Calculated properties

HISS run on NbIr(001) surface in Pmma, no. 51, t_film = 14.5 Å finished: calculated bandgap = 0.0 eV [experiment: bulk NbIr (phase not stated): band gap = 0 eV (a metal, no gap)]
r²SCAN run on SrWO4 in P2/c, (010) surface, 5.8 Å film finished: conduction band minimum below the vacuum level = 2.2 eV
r²SCAN run on HfPt2S3Se3, N at the S position (site 2 of 3) in a sheet, 1 in every 9 substituted (remark: doubtful) finished: conduction band minimum below the vacuum level = 5.4 eV
r²SCAN run on KCrS2O8 in P-3, no. 147, N at the O position (4-fold site), 1 in every 24 substituted finished: largest atomic spin magnetic moment = 2.526 μ_B
HSE run on CaRhGe3 in I4mm, no. 107, Cd at the Ca position, 1 in every 5 substituted finished: density of states within about 0.4 eV of the Fermi energy = 0.307 states/eV per atom
r²SCAN run on Sr2NbN3 in C2/c, (001) surface, 12.5 Å film finished: conduction band minimum below the vacuum level = 1.9 eV
rev-vdW-DF2 run on TaW4S9Te in R3m, no. 160, neutral F interstitial, 45-atom supercell (remark: doubtful: the cells may differ in a second way, such as a distortion that only some of them made, so their differences needn't come from the stated change) finished: density of states within about 0.4 eV of the Fermi energy = 0.197 states/eV per atom
GGA-PBEsol run on gamma-Nb5Si3, Sb at the Nb position (8-fold site), 1 in every 20 substituted finished: ΔE_sub = 3.3 eV
GGA-PBEsol run on ZnV2O6 in Amm2, no. 38, neutral Zn self-interstitial, 36-atom supercell (remark: doubtful) finished: net μ_spin per cell = 1.987 μ_B
r²SCAN run on LaRuFeSi2 in I-4m2, no. 119 finished: lattice constant a = 4.139 Å, unit-cell parameter c = 9.974 Å
HSE run on Mg2LaPt2 in I4/mmm, Au substituting for Pt, 1 in 10 finished: density of states within about 0.4 eV of the Fermi energy = 0.402 states/eV per atom
GGA-PBEsol run on AgCuAl3 in I4mm, no. 107, neutral Cu on the Ag site, supercell size: 45 atoms, reference: pure elements finished: E_form = -0.1 eV